| Compound | Space group | Theory | Remark | Resistivity at 300 K [μΩ cm] |
|---|---|---|---|---|
| BaInAlGe2 | P3m1 | GGA-PBEsol | doubtful | 68 |